When the reaction Hf(NMe2)4 → Hf(NMe2)3* + NMe2* (Hf(NMe2)4 = tetrakis(dimethylamido)hafnium) on amorphous HfO2 bearing 6.7 fluorine atoms per square nanometer (1.19 nm² cell, gas at 10 Pa) is calculated with transition-state theory on r2SCAN+rVV10 (remark: this method missed its lab check on sticking probabilities; a lower path may exist; one patch of a glass that a learned potential made; the product can fall back, so it assumes a further step that takes 1 s; the saddle may be that of another motion; the slab has a lower form), the log10(net TOF / s⁻¹) at 150 °C, without competing reactions is -0.4, the log10(net TOF / s⁻¹) at 250 °C, without competing reactions is 2.3, the log10(net TOF / s⁻¹) at 350 °C, without competing reactions is 2.4 and the log10(net TOF / s⁻¹) at 450 °C, without competing reactions is 2.0.